wurtzite HgS by DFT-r2SCAN => Voigt–Reuss–Hill shear modulus 14.63 GPa, VRH-averaged elastic modulus E 40.49 GPa, C11 78.81 GPa, C12 51.33 GPa, C13 42.76 GPa, C33 90.11 GPa
GaScN2 in No. 164 by rev-vdW-DF2 (remark: doubtful) => harmonic average of the effective mass of holes over crystal directions 0.333 m_e
Ca3ZnTaNbO9 in No. 156 by evGW0@r²SCAN => theoretical smallest direct gap 5.588 eV
Ga4BN4As in No. 160, at 4 GPa by MS1 => average DOS within approximately ±0.2 eV of the Fermi level 0.121 states/eV per atom
PbMnCdF6 in No. 149, on the lattice of PbMnZnF6 by DFT-HSE06 => magnetic moment per atom 0.56 μ_B/atom
BeSiSb2 in No. 38 by MS1 => enthalpy of formation 0.14 eV/atom
rock-salt LuBi, -1% uniaxial strain along [001] by WC => cell volume per atom 28.7 Å^3/atom
VCdBr4 in No. 12, spins up-up-down by DFT (LDA) => maximum local spin moment 2.526 Bohr magnetons, total energy difference ΔE relative to the FM-initialised state -4.643 meV per V atom
Sn4SSeTe2 in No. 65, at 2 GPa by N12 => cell volume per atom 27.5 Å^3/atom
LiCa2AgCl6 in R3, at 0.5 GPa by HSEsol => theoretical smallest direct gap 5.146 eV, median energy of optical transitions 10.64 eV
Au2SnP2 in P-3m1 by PET-MAD-S 1.6 (machine-learned potential) => enthalpy of formation 0.19 eV/atom
PuGa3 in No. 221 by LDA (VWN) => magnetic moment per atom 0.00 μ_B/atom